DFT results

When PbZnTe2 (R-3m) (at 2 gigapascals) is calculated with DFT-LDA, the theoretical Eg is 0.00 eV.
When TaN (phase not stated) is measured, the formation enthalpy is -1.26 eV/atom (298 K). When tantalum mononitride (P63mc) is calculated with PET-OMat-S (machine-learned potential), the formation energy per atom is -0.75 eV per atom.
We ran PET-MAD-S 1.6+D3(BJ) (machine-learned potential) on ordered GaP0.4As0.6 (Imm2) and found that its formation energy per atom is -0.47 eV per atom.
When cubic perovskite RbPbCl3 (Pm-3m) (at 1 GPa) is calculated with vdW-DF2, the effective mass of electrons is 0.26 mₑ.